ErOI (space group P4/nmm) (temperature: 300) was studied in Boltzmann equation in PET-OMat, on a structure that the potential relaxed and DFT didn't, where its fractional contribution of the wave-like channel to κph at T = 300 K from the BTE using a machine-learning potential (MLP) equals 2 %, its relative contribution of four-phonon processes to the scattering of heat-carrying modes at 300 K, from the Boltzmann transport equation with a machine-learned potential equals 11 % and its κ-weighted median phonon MFP (MLIP, BTE, 300 K) equals 8.7 nm.
Zr3GeO8 (space group P-43m, #215) was studied in DFT-r2SCAN, where its hydrostatic piezoelectric coefficient dh equals 0.0 pC/N, its largest shear component of the piezoelectric tensor dij equals 7.4 pC/N and its maximum thickness-shear mode (TSM) coupling k² equals 2.6 %.
Within r²SCAN+rVV10, Rb2AsCl5 (space group I4mm) (remark: with a line 96% as strong at 159 cm⁻¹) is found to have a Raman shift of the strongest line from 120 to 400 cm⁻¹ of 186 cm⁻¹.
ZrO2 (space group P42/nmc) was studied in DFT-r2SCAN, where its magnetic moment per atom equals 0.0 μ_B/atom.
Within phonons alone in r²SCAN, at 300 K, Co2NiSi6 (space group P-3m1, #164) is found to have an electron mean free path λ at 300 K (r2SCAN) of 16.8 nm.
PtGeS (space group P213) was studied in r²SCAN+rVV10, where its volume equals 17 Å³/atom.
RbNaTiO3 (space group C2/c, #15) was studied in DFT-r2SCAN, where its theoretical bandgap energy equals 4.1 eV.
CaPt3O6 (space group Cmmm, #65) was studied in r²SCAN+rVV10, where its formation enthalpy equals -1.3 eV/atom.
LiTbRh2P2 (space group P-3m1, #164) was studied in DFT-r2SCAN (remark: 4f moments left out), where its magnetic moment per atom equals 0.0 μ_B/atom.
Li2NiP (space group P63/mmc, #194) was studied in DFT-PBE, where its formation enthalpy equals -0.6 eV/atom.
Y2Al2I (space group P63/mmc, #194) was studied in phonons alone in PBEsol, at 300 K, where its electron λ_mfp(300 K) equals 9.0 nm.
Cs2PtTe2 (space group Immm, #71) was studied in DD-r²SCANH with spin-orbit coupling, where its theoretical bandgap energy equals 2.1 eV.
Within r²SCAN+D4, La2ThO4I2 (space group I4/mmm) (temperature: 300) is found to have a Γ_4ph/Γ_total of heat-carrying phonons at 300 K (r2SCAN, BTE) of 5 % and a r2SCAN BTE mean free path Λ50 at 50% thermal conductivity accumulation at 300 K of 46.1 nm.
Within DFT-r2SCAN, TlHfS2 (space group P63/mmc) is found to have a ρ_calc of 7.42 g cm⁻³, an energy relative to the most stable decomposition products of 116 meV/atom, an E_coh of 4.83 eV/atom and a N(EF) of 0.48 per eV per atom.
CsPdCl3 (space group Ibam, #72) was studied in r²SCAN+rVV10, where its theoretical bandgap energy equals 1.7 eV.
Within r²SCAN+rVV10, Mg2CdAs2 (space group P3m1, #156) is found to have a magnetic moment per atom of 0.0 μ_B/atom.